DFT results

Task: estimate the r²SCAN molecular dynamics result for one impact of a neutral 15 eV He atom on bare W(100) surface (perpendicular impact on a slab at 0 K, lateral offsets of 1.63 Å from an uppermost W and 1.06 Å from W lying 1.5 Å below the top, depth positive below the highest host atom) (remark: one trajectory, not a mean).
Answer: kinetic energy of the slab (at 116.9 fs) 3.25 eV, kinetic energy of the slab (at 161.6 fs) 4.52 eV and kinetic energy of the slab (at 203.6 fs) 3.13 eV